DFT results

| Compound | Symmetry | System | Theory | Remark | Result |
|---|---|---|---|---|---|
| Mg7V | No. 225 | - | DFT-PBE | not the ground state | cell volume per atom 21.6 Å3/atom |
| Bi2O8WZr | No. 5 | +1.2% (010) biaxial strain | DFT-PBEsol | doubtful | electron effective mass 0.81 m_e |